Calculations on the reaction O-H* + HfCp2Me2 → O-Hf(C5H5)2Me* + CH4 (HfCp2Me2 = bis(cyclopentadienyl)dimethylhafnium) on amorphous Al$_{2}$O$_{3}$ film surface with an areal OH density of 7.2/nm² (supercell area of 1.11 nm²) with r2SCAN+rVV10 (remark: one patch of a glass that a learned potential made; the slab has a lower form) yield a length of the new Hf-O bond in the product of 1.91 Å.
With r2SCAN+rVV10, we obtain for the reaction O-HfCl3* + H2O → O-HfCl2(OH)* + HCl (co-reactant's ligand exchange; following O-H* + HfCl4 → O-HfCl3* + HCl; the grafted Hf is bonded to two O and one OH of the surface) on hydroxylated m-HfO$_{2}$($\bar{1}$11) with 2.3 terminal and 2.3 bridging OH groups per nm² (surface supercell of 1.31 nm²) a length of the new Hf-O bond in the product of 2.08 Å.
With r2SCAN+rVV10, we obtain for the reaction B-O-H* + HfCl4 → B-O-HfCl3* + HCl (next cycle's ligand exchange; following O-H* + BCl3 → O-BCl2* + HCl and then O-BCl2* + H2O → O-BCl(OH)* + HCl and then O-BCl(OH)* + H2O → O-B(OH)2* + HCl; the grafted B is bonded to one O of the surface) on α-cristobalite SiO$_{2}$(101) with 4.9 Q3 silanols (single Si-OH) per nm² (surface supercell of 1.63 nm²) a length of the new Hf-O bond in the product of 1.93 Å.